Simulation summary

crystal & method & result \\
\hline
hexagonal WN(0001)/fcc Pd(111), lattice match 3 & r2SCAN+rVV10 & W$_{sep}$ 5.40 J/m2; shortest distance across the interface 2.43 Å; contact potential V$_c$ 0.119 eV \\
cubic InP(110)/tetragonal BaTiO$_3$(100) heterostructure & r2SCAN+rVV10 with HSE06 band edges & E$_v$(InP) - E$_v$(BaTiO$_3$) 1.97 eV; E$_c$(InP) - E$_c$(BaTiO$_3$) 0.0721 eV \\